First-principles data

Task: estimate the DFT-PBE result for ordered Ba0.5Sr0.5CuO2 (#139).
Answer: net moment 0.00 μB/atom

Q: What does DD-r²SCANH give for B2O5Si (#82)?
A: The excess of the least direct gap over the band gap by DD-r2SCANH is 0.04 eV.